formula	symmetry	method	result
BiTiNbO6	Pna21	DFT-r2SCAN	rigidity modulus 78 GPa; Young's modulus 197 GPa
Ga27As25N2	P1	DFT-HSE06	crystallographic density Dx 5.33 g/cm3; E_hull (compound itself excluded from the hull) 62 meV atom⁻¹